An ordered monolayer of the thiol C6H5F9S (R-SH → RS* + H*, R = 1H,1H,2H,2H-perfluorohexyl, H* on a surface anion) on unmodified HfO2(001) in the monoclinic phase (Γ = 3.79 molecules nm⁻², 1/cell) was studied in rev-vdW-DF2 (remark: this kind of calculation missed its lab check), where its monolayer thickness (from the uncoated surface's top atom to the molecules', not counting H) equals 8.6 Å.
Within rev-vdW-DF2, an ordered monolayer of the amine C8H19N (R-NH2 → RNH2*, R = octyl) on clean ZrN(100) surface (Γ = 4.77 molecules nm⁻², 1/cell) (remark: this kind of calculation missed its lab check) is found to have a monolayer thickness (from the uncoated surface's top atom to the molecules', not counting H) of 11.4 Å.
Within rev-vdW-DF2, an ordered monolayer of the phosphonic acid C11H26NO3P (R-PO(OH)2 → RPO3H* + H*, R = 11-aminoundecyl, H* on a surface anion) on clean anatase TiO2(101) surface (Γ = 5.17 molecules nm⁻², 2/cell) (remark: this kind of calculation missed its lab check; protons moved, so the layer isn't quite the equation's product) is found to have a monolayer thickness (from the uncoated surface's top atom to the molecules', not counting H) of 16.5 Å.
Within rev-vdW-DF2, an ordered monolayer of the sulfonic acid C4H10O3S (R-SO3H → RSO3* + H*, R = butyl, H* on a surface anion) on clean GaN(10-10) surface (Γ = 2.43 molecules nm⁻², 2/cell) (remark: this kind of calculation missed its lab check) is found to have a monolayer thickness (from the uncoated surface's top atom to the molecules', not counting H) of 5.1 Å.